We ran LDA on Co2SiGe [P21] and found that its energy of mixing from CoSi and CoGe in the P213 structure is 24.64 meV/atom. When Co4Si3Ge [R3, #146] is calculated with r2SCAN0 (remark: doubtful: it includes the strain energy of another functional's geometry), the energy of mixing from CoSi and CoGe in the P213 structure is 20.14 meV/atom.